- Pd5Cu in Cmmm, +1.5% biaxial strain in the (001) plane, other dimensions held: DFT (r2SCAN) density of states N(E) averaged over approximately EF ± 0.2 eV 1.317 states/eV per atom, mean in-plane stress σ∥ (positive = tensile) 5.238 GPa
- Ti4CrN4 in I4/m, +3.6% biaxial strain in the (001) plane: mBEEF density of states N(E) averaged over approximately EF ± 0.2 eV 0.487 states/eV per atom, spin polarisation near the Fermi level 10.05 %, maximum spin magnetic moment on a single atom 2.952 μB
- Ni in Fm-3m, no. 225, biaxially strained by +1.5% in the (110) plane: LDA (VWN) density of states N(E) averaged over approximately EF ± 0.2 eV 1.754 states/eV per atom, avg. Fermi velocity vF 2.720 10⁵ m/s, spin polarisation near the Fermi level -79.71 %, maximum spin magnetic moment on a single atom 0.618 μB; vs experiment: unstrained Ni (fcc, Fm-3m): ordered moment 0.6 μB (for Ni, 0 K, neutron diffraction)
- IrSc2Mg in P4/mmm, no. 123: HSEsol density of states N(E) averaged over approximately EF ± 0.2 eV 0.345 states/eV per atom, avg. Fermi velocity vF 6.756 10⁵ m/s
- Tl6Zr in Fm-3m, no. 225: DFT (r2SCAN) (remark: doubtful) density of states N(E) averaged over approximately EF ± 0.2 eV 0.479 states/eV per atom
- CuPt2Co in P4/mmm, no. 123: DFT (r2SCAN) density of states N(E) averaged over approximately EF ± 0.2 eV 0.671 states/eV per atom, avg. Fermi velocity vF 4.822 10⁵ m/s, spin polarisation near the Fermi level -49.48 %, maximum spin magnetic moment on a single atom 2.202 μB
- CrMo5 in C2/m, no. 12: r2SCAN+rVV10 density of states N(E) averaged over approximately EF ± 0.2 eV 0.577 states/eV per atom
- Au4Pd3Sc2 in C2/m, no. 12: hybrid DFT (HSE06) density of states N(E) averaged over approximately EF ± 0.2 eV 0.393 states/eV per atom
- Ta2ZnC in R-3m: DFT (r2SCAN) density of states N(E) averaged over approximately EF ± 0.2 eV 0.255 states/eV per atom, avg. Fermi velocity vF 3.957 10⁵ m/s, G_Hill 101.1 GPa, VRH Young's modulus 258.6 GPa, elastic constant C11 367.8 GPa, elastic constant C12 142.1 GPa
- MnP-type PdGe, under 2.5 GPa: DFT-PBEsol density of states N(E) averaged over approximately EF ± 0.2 eV 0.236 states/eV per atom
- Hf2TiSi2 in C2/m: r2SCAN+rVV10 density of states N(E) averaged over approximately EF ± 0.2 eV 0.555 states/eV per atom
- RbKHgSb in F-43m: DFT-PBEsol density of states N(E) averaged over approximately EF ± 0.2 eV 0.548 states/eV per atom, avg. Fermi velocity vF 3.578 10⁵ m/s, relative energy vs. the P-6m2 polymorph 19.94 meV/atom